DFT results

Formula & Symmetry & System & Method & Remark & ε$_⊥$ (normal to the (001) plane) [%] \\
\hline
Al3Cu3NbTa & P4mm, #99 & biaxial ε∥ = -3%, (001) plane & r²SCAN & - & 3.248 \\
TaN & I4$_1$md & +2.4% equibiaxial strain in (001) & r²SCAN & - & -1.042 \\
Mg3BN3 & P4/mmm & +1% biaxial strain in the (001) plane & r²SCAN & - & -0.351 \\
YTaAs & I4/mmm & +0.75% equibiaxial strain in (001) & r²SCAN & - & -0.465 \\
LiHg$_2$BSe$_4$ & I$\bar{4}$ & -3% equibiaxial strain in (001) & r²SCAN & - & 3.581 \\
CdGeN2 & I-42d & +1.6% biaxial strain in the (001) plane & r²SCAN & - & -2.408 \\
LuZrTi$_2$P$_2$ & I4mm & -0.75% equibiaxial strain in (001) & r²SCAN & - & 0.422 \\
InO & I4/mmm & -1% equibiaxial strain in (001) & r²SCAN & - & 0.668 \\
Co$_3$CuAl$_2$ & P4mm & +1.5% equibiaxial strain in (001) & GGA-PBEsol & - & -2.118 \\
stannite-type Cu$_2$CdSiTe$_4$ & - & +0.5% equibiaxial strain in (001) & HSE & - & -0.604 \\
ScRuCo$_2$C & P4/mmm & -2% equibiaxial strain in (001) & r²SCAN & - & 0.985 \\
Sc$_2$GaAlN$_4$ & P4/mmm & +1.2% equibiaxial strain in (001) & HSE & - & -0.850 \\
MgFePt2 & P4/mmm & -0.5% biaxial strain in the (001) plane & r²SCAN & - & 0.508 \\
Hf$_3$TiRh$_2$ & P4mm & -2.25% equibiaxial strain in (001) & r²SCAN & - & 2.918 \\
GaAl2BN4 & I-42m & -2% biaxial strain in the (001) plane & r²SCAN & - & 1.865 \\
CaSnTe$_2$ & P4/mmm & -4.5% equibiaxial strain in (001) & r²SCAN & - & 0.965 \\
Cs$_4$BaSr$_3$Bi$_4$ & I$\bar{4}$2m & +1.6% equibiaxial strain in (001) & HSE & - & -1.421 \\
MnFe$_2$Ni & I4/mmm & +1% equibiaxial strain in (001) & GGA-PBEsol & doubtful & -0.974 \\
ThCr2Si2-type LaNi$_2$As$_2$ & - & -0.75% equibiaxial strain in (001) & r²SCAN & - & 1.681 \\
Ni$_2$CuSn & I4/mmm & -2% equibiaxial strain in (001) & r²SCAN & - & 2.990 \\
LiAg$_3$I$_4$ & I$\bar{4}$2m & +1% equibiaxial strain in (001) & r²SCAN & - & -1.611 \\
WZnAl$_2$ & I$\bar{4}$m2 & +2% equibiaxial strain in (001) & r²SCAN & - & -0.965 \\
Ga$_2$AlP$_3$ & I$\bar{4}$m2 & -0.75% equibiaxial strain in (001) & r²SCAN & - & 0.686 \\
In$_4$AsPBi$_2$ & I$\bar{4}$ & -0.75% equibiaxial strain in (001) & r²SCAN & - & 0.836 \\
D022 TaNi$_3$ & - & -1.2% equibiaxial strain in (001) & r²SCAN & - & 1.183 \\
LaFeGe$_3$ & I4mm & -2.25% equibiaxial strain in (001) & r²SCAN & - & 1.720 \\
K$_2$BeGeTe$_4$ & I$\bar{4}$ & +1% equibiaxial strain in (001) & r²SCAN & - & -1.379 \\
BeGaAlTe$_4$ & I$\bar{4}$ & -0.8% equibiaxial strain in (001) & HSE & - & 0.642 \\
SnSi7 & P-4m2 & +0.5% biaxial strain in the (001) plane & r²SCAN & - & -0.381 \\
La$_4$Pd$_3$O$_8$ & I4/mmm & +1.6% equibiaxial strain in (001) & r²SCAN & - & -0.869 \\
B$_2$AsN & P$\bar{4}$m2 & +0.5% equibiaxial strain in (001) & HSE & - & -0.228 \\
SrNiSi & P4/nmm & -0.5% biaxial strain in the (001) plane & r²SCAN & - & 0.478 \\